{"formula": "CoCl3 (cobalt trichloride)", "case": "neutral missing Co atom in a sheet, supercell size: 32 atoms", "xc": "HISS", "remark": "doubtful", "calculated maximum gap around the Fermi energy [eV]": 1.218}